First-principles data

Within DFT (PBEsol), Os randomly substituted for Al in Os$_{2}$Al$_{3}$ [I4/mmm, No. 139] (10% of Al sites or 6.0 defects per 100 total sites, initial magnetic moments parallel) is found to have a ρ$_{calc}$ of 12.3 g/cm³ and a relative volume difference from the pristine crystal with the same number of sites (uncertain by 0.5 percentage points or more) of 0.6 %.
monoclinic ZrO$_{2}$, space group P21/c, doped with gallium (6.25% of cation sites) and containing 1.56% compensating oxygen vacancies (stress-free, Zr$_{30}$Ga$_{2}$O$_{63}$ SQS supercell, one configuration) was studied in r2SCAN+rVV10, where its mass density ρ equals 5.767 g/cm³ and its effective infrared-active mode frequency equals 346 1/cm.
Within rev-vdW-DF2, solid In2(C6H12NO)2(Me)4 (C6H12NO has SMILES CC([O-])=NC(C)(C)C) (molecular crystal, space group P-1, hypothetical packing copied from the Al analogue) is found to have a ρ$_{calc}$ of 1.560 g/cm³ and a lowest optical phonon frequency at Γ of 23 1/cm.
Within r2SCAN+rVV10, Pca2_1 Hf$_{0.5}$Zr$_{0.5}$O$_{2}$:(Y,Gd) with 3.12% Y and 3.12% Gd on the cation sublattice and 1.56% charge-compensating V_O on the O sublattice (stress-free, Hf$_{15}$Zr$_{15}$YGdO$_{63}$ SQS supercell, one configuration) is found to have a mass density ρ of 8.116 g/cm³ and an effective infrared-active mode frequency of 303 1/cm.
m-ZrO$_{2}$ (space group P21/c) with substitutional La at 6.25% and Ga at 6.25% of cation sites plus charge-compensating vacancies at 3.12% of O sites (stress-free, Zr$_{28}$La$_{2}$Ga$_{2}$O$_{62}$ SQS supercell, one configuration) was studied in r2SCAN+rVV10, where its mass density ρ equals 5.825 g/cm³ and its effective infrared-active mode frequency equals 310 1/cm.
Cl randomly substituted for C in tantalum(IV) carbide [Fm$\bar{3}$m, No. 225] (defect-to-lattice-site ratio 12.0:100, corresponding to 24% of the carbon positions) was studied in DFT (PBEsol) (remark: the lattice partly rebuilt itself on relaxing; a cell changed shape, which a film might not allow; not fully relaxed), where its ρ$_{calc}$ equals 13.1 g/cm³ and its relative volume difference from the pristine crystal with the same number of sites (uncertain by 0.5 percentage points or more) equals 14.8 %.
Within r2SCAN+rVV10, wurtzite GaN doped with 16.7% B on the cation sites ((0001) thin film under +2% biaxial strain, one quasirandom Ga$_{40}$B$_{8}$N$_{48}$ supercell) is found to have a mass density ρ of 5.813 g/cm³, an effective polar phonon wavenumber perpendicular to c of 545 1/cm and an effective polar optical phonon frequency parallel to the c axis of 551 1/cm.
Si-substituted Pca2₁ HfO$_{2}$, 6.25% of cation sites ((111) thin film under -2% biaxial strain, one quasirandom Hf$_{30}$Si$_{2}$O$_{64}$ supercell) was studied in r2SCAN+rVV10, where its mass density ρ equals 10.344 g/cm³ and its effective infrared-active mode frequency equals 299 1/cm.
polar orthorhombic (Pca21) ZrO2 with Ga on 6.25% of the cation sites and compensating vacancies on 1.56% of the O sites ((001) film at +1% biaxial strain, one quasi-random Zr30Ga2O63 cell) was studied in r2SCAN+rVV10, where its mass density ρ equals 5.891 g/cm³ and its effective infrared-active mode frequency equals 274 1/cm.
polar o-Hf$_{0.5}$Zr$_{0.5}$O$_{2}$ co-doped with cation-site V (6.25%) and anion-site N (3.12%) (stress-free, Hf$_{15}$Zr$_{15}$V$_{2}$O$_{62}$N$_{2}$ SQS supercell, one configuration) was studied in r2SCAN+rVV10, where its mass density ρ equals 8.027 g/cm³ and its effective infrared-active mode frequency equals 301 1/cm.
tetragonal (P42/nmc) Hf$_{0.5}$Zr$_{0.5}$O$_{2}$:Ca with Ca at a cation-site fraction of 3.12% and compensating V_O at an O-site fraction of 1.56% (stress-free, Zr$_{16}$Hf$_{15}$CaO$_{63}$ SQS supercell, one configuration) was studied in r2SCAN+rVV10, where its mass density ρ equals 8.070 g/cm³ and its effective infrared-active mode frequency equals 183 1/cm.
Within DFT (PBEsol), randomly placed Ti atoms on Al sites in Al3Ti [I4/mmm] (D022 structure, 12.0 per 100 lattice sites, or 16% of the Al sites) is found to have a ρ$_{calc}$ of 3.64 g/cm³ and a relative volume difference from the pristine crystal with the same number of sites (uncertain by 0.5 percentage points or more) of 1.6 %.
monoclinic (P21/c) HfO$_{2}$ with Sc on 3.12% of cation sites and F on 1.56% of anion sites (stress-free, Hf$_{31}$ScO$_{63}$F SQS supercell, one configuration) was studied in r2SCAN+rVV10, where its mass density ρ equals 10.003 g/cm³ and its effective infrared-active mode frequency equals 347 1/cm.
O randomly substituted for N in ditungsten nitride [I4$_{1}$/amd, No. 141] (defect-to-lattice-site ratio 3.1:100, corresponding to 9% of the nitrogen positions) was studied in DFT (PBEsol), where its ρ$_{calc}$ equals 17.8 g/cm³ and its relative volume difference from the pristine crystal with the same number of sites (uncertain by 0.5 percentage points or more) equals 0.3 %.
tetragonal (P42/nmc) ZrO$_{2}$:Y with Y at a cation-site fraction of 6.25% and compensating V_O at an O-site fraction of 1.56% (ε$_{xx}$ = ε$_{yy}$ = -2% referred to the polar phase's (111) plane, this phase's own lowest-energy orientation, one SQS realization, Zr$_{30}$Y$_{2}$O$_{63}$) was studied in r2SCAN+rVV10, where its mass density ρ equals 6.078 g/cm³ and its effective infrared-active mode frequency equals 244 1/cm.
Within r2SCAN+rVV10, polar orthorhombic (Pca21) HfO$_{2}$ with Nd on 6.25% of the cation sites and compensating vacancies on 1.56% of the O sites ((111) thin film under +2% biaxial strain, one quasirandom Hf$_{30}$Nd$_{2}$O$_{63}$ supercell) is found to have a mass density ρ of 10.022 g/cm³ and an effective infrared-active mode frequency of 271 1/cm.
Within r2SCAN+rVV10, Nb-doped monoclinic ZrO$_{2}$ (P21/c) with 12.5% of cation sites doped and charge-compensating cation vacancies on 3.12% of cation sites (stress-free, Zr$_{27}$Nb$_{4}$O$_{64}$ SQS supercell, one configuration) is found to have a mass density ρ of 5.790 g/cm³ and an effective infrared-active mode frequency of 343 1/cm.
Within r2SCAN+rVV10, tetragonal (P42/nmc) ZrO2 with Ni on 3.12% of the cation sites and compensating vacancies on 1.56% of the O sites (stress-free, one quasi-random Zr31NiO63 cell) is found to have a mass density ρ of 6.050 g/cm³ and an effective infrared-active mode frequency of 213 1/cm.
Within r2SCAN+rVV10, polar orthorhombic (Pca21) Hf$_{0.5}$Zr$_{0.5}$O$_{2}$ with Ba on 6.25% of the cation sites and compensating vacancies on 3.12% of the O sites ((001) thin film under +2% biaxial strain, one quasirandom Hf$_{15}$Zr$_{15}$Ba$_{2}$O$_{62}$ supercell) is found to have a mass density ρ of 7.846 g/cm³ and an effective infrared-active mode frequency of 271 1/cm.
monoclinic (P21/c) ZrO2 with Ga on 6.25% of the cation sites and F on 3.12% of the anion sites (stress-free, one quasi-random Zr30Ga2O62F2 cell) was studied in r2SCAN+rVV10, where its mass density ρ equals 5.784 g/cm³ and its effective infrared-active mode frequency equals 348 1/cm.
tetragonal (P42/nmc) Hf$_{0.5}$Zr$_{0.5}$O$_{2}$:Eu with Eu at a cation-site fraction of 18.8% and compensating V_O at an O-site fraction of 4.69% (stress-free, Hf$_{13}$Zr$_{13}$Eu$_{6}$O$_{61}$ SQS supercell, one configuration) was studied in r2SCAN+rVV10 (remark: the tetragonal cell is distorted, and is tetragonal only on average; nearer to cubic than to tetragonal), where its mass density ρ equals 8.176 g/cm³ and its effective infrared-active mode frequency equals 247 1/cm.
wurtzite GaN doped with 16.7% Lu on the cation sites (stress-free, Ga$_{40}$Lu$_{8}$N$_{48}$ SQS supercell, one configuration) was studied in r2SCAN+rVV10, where its mass density ρ equals 6.966 g/cm³, its effective polar phonon wavenumber perpendicular to c equals 533 1/cm and its effective polar optical phonon frequency parallel to the c axis equals 486 1/cm.
Within rev-vdW-DF2, solid In(C7H11N2)(Me)2 (C7H11N2 has SMILES CN(C)Cc1ccc[n-]1) (molecular crystal, space group P21/c, Z = 4 in the primitive cell, hypothetical structure based on the Al analogue) (remark: the real compound may be bridged, and far less volatile) is found to have a ρ$_{calc}$ of 1.621 g/cm³ and a lattice parameter along the unique axis of 8.955 angstrom.
organosilicate glass (SiCOH) with one methyl group to each Si was studied in r2SCAN+rVV10 (remark: the glass is a bond-switching model), where its material density equals 1.50 g/cm³.